Computed values

The (Hf_Al–Hf_Al) defect complex in wurtzite aluminium nitride (P6_3mc) (charge 0, spin 1, about Cs symmetry, nucleus: Al with 4 N at 1.88 to 1.91 Å, 3.04 Å from the atom with the most spin) was studied in hybrid DFT (HSE06) (remark: the ground state is unsure; the isotropic part lacks core polarization), where its ²⁷Al isotropic hyperfine coupling constant equals 2.45 MHz and its ²⁷Al dipolar hyperfine coupling b (A∥ = a_iso + 2b) equals 2.23 MHz.